Simulation summary

r2SCAN meta-GGA run on Ca12MgPd5 [Immm] finished: field gradient Vzz (Mg) = 0.52 ×10²¹ V/m², field gradient's asymmetry (Mg) = 0.65, quadrupole coupling size (Mg) = 2.49 MHz, highest NQR line (Mg) = 0.699 MHz
r2SCAN meta-GGA run on MoCr2Ga [Ama2] finished: field gradient Vzz (Mo) = 9.78 ×10²¹ V/m², field gradient's asymmetry (Mo) = 0.39, quadrupole coupling size (Mo) = 5.20 MHz, highest NQR line (Mo) = 1.52 MHz, field gradient Vzz (Ga) = 2.06 ×10²¹ V/m², field gradient's asymmetry (Ga) = 0.09
r2SCAN meta-GGA run on Gd2UO6 [Immm, #71] finished: field gradient Vzz (Gd) = 2.67 ×10²¹ V/m², field gradient's asymmetry (Gd) = 0.41, quadrupole coupling size (Gd) = 81.8 MHz, highest NQR line (Gd) = 42.0 MHz
r2SCAN meta-GGA run on KLa2NbO6 [C2/m] finished: field gradient Vzz (K) = 2.05 ×10²¹ V/m², field gradient's asymmetry (K) = 0.58, quadrupole coupling size (K) = 2.99 MHz, highest NQR line (K) = 1.58 MHz, field gradient Vzz (Nb) = 8.94 ×10²¹ V/m², field gradient's asymmetry (Nb) = 0.04